Calculated properties

Calculations on a free-standing 2D crystal of Sb$_2$Te$_3$ with HSE06 hybrid DFT yield a valence band maximum below the vacuum level of 5.30 eV.